At the DFT-r2SCAN level, YZnPO [R-3m] shows a density of 5.09 g/cm³, an energy above competing phases of -39 meV/atom and a cohesive energy of 5.04 eV/atom. According to r²SCAN+rVV10, KAg3TiTe4 [No. 215] has a density of 5.05 g/cm³, an energy above competing phases of 71 meV/atom and a cohesive energy of 3.32 eV/atom. At the optB86b-vdW level, stannite-type Cu2CdSiTe4 shows a density of 5.74 g/cm³ and an energy above competing phases of 8 meV/atom. In experiments on it, the density is 5.86 g/cm³ (stannite, 300 K, X-ray). According to DFT-r2SCAN, LiCa7Sn4Se16 [No. 12] has a density of 4.25 g/cm³, an energy above competing phases of 77 meV/atom, a cohesive energy of 3.84 eV/atom and a states at Fermi level of 0.41 per eV per atom. According to DFT-r2SCAN, Mg2PtCu3 [No. 166] has a density of 8.20 g/cm³, an energy above competing phases of -6 meV/atom, a cohesive energy of 3.84 eV/atom and a states at Fermi level of 0.26 per eV per atom. At the r²SCAN+rVV10 level, Bi2TeS5 [Cmcm] shows a density of 4.81 g/cm³, an energy above competing phases of 122 meV/atom and a cohesive energy of 3.03 eV/atom. At the r²SCAN+rVV10 level, Sc3InO2 [Pmmn] shows a density of 4.39 g/cm³, an energy above competing phases of 84 meV/atom, a cohesive energy of 5.83 eV/atom and a states at Fermi level of 0.32 per eV per atom. According to DFT-r2SCAN, Mg4GeN4 [No. 2] has a density of 3.62 g/cm³, an energy above competing phases of 22 meV/atom and a cohesive energy of 4.14 eV/atom.